Simulation summary

Crystal	Space group	Theory	G [GPa]	Young modulus [GPa]	Poisson's ratio ν	Calculated density [g/cm³]	Bulk modulus of elasticity [GPa]	Universal elastic anisotropy index	experiment
Zr2Cu2Ga	P4/mbm, tetragonal	DFT (r2SCAN)	49.5	132	0.33	7.46	130	1.5	-
PrAgAl2	R-3m, rhombohedral	DFT (r2SCAN)	42.5	109	0.28	6.05	82.6	0.12	-
ZnNiPt2O6	Cmmm, orthorhombic	r2SCAN+U	72.6	197	0.36	9.55	226	2.5	-
EuNi12B6	R-3m, rhombohedral	DFT (r2SCAN)	106	268	0.27	8.03	194	0.09	density = 7.84 g/cm³ (SrNi12B6 type, calculated from unit cell, X-ray diffraction)
C8H12N6NiO6	P2_1/c, monoclinic	r2SCAN+rVV10	6.8	18.5	0.37	1.80	18.4	18	-
Y6Ir5	Immm	DFT (r2SCAN)	47.5	125	0.32	10.5	117	0.14	-
Al8Ta6O27F	P1, triclinic	DFT (r2SCAN)	108	278	0.28	6.81	212	0.15	-
SrZn5	Pnma, orthorhombic	DFT (r2SCAN)	35.0	88.5	0.27	6.13	62.8	0.10	-